First-principles data

Q: What does HSE06 give for the complex formed by a hydrogen interstitial defect and interstitial oxygen in ordered Hf₀.₅Zr₀.₅O₂ (Pc, monoclinic) (polar orthorhombic phase, alternating Hf/Zr (001) layers, charge state 0, S = 1/2, approximately C1 symmetry) (remark: this charge is never the stable one)?
A: The net spin on all the H atoms is 0.00 electrons, the net spin on all the Hf atoms is -0.02 electrons, the net spin on all the O atoms is 1.02 electrons and the net spin on all the Zr atoms is -0.01 electrons.

Task: estimate the RPBE//r²SCAN+rVV10 result for the reaction CaCl* + F* + SiCl4(g) → CaCl2* + SiFCl3(g) at a top Ca atom (originally bonded to 7 F) on (111) facet of CaF₂ (in-plane supercell area: 1.52 nm2) (remark: not checked against measurements).
Answer: reaction energy of the ligand's uptake -0.37 eV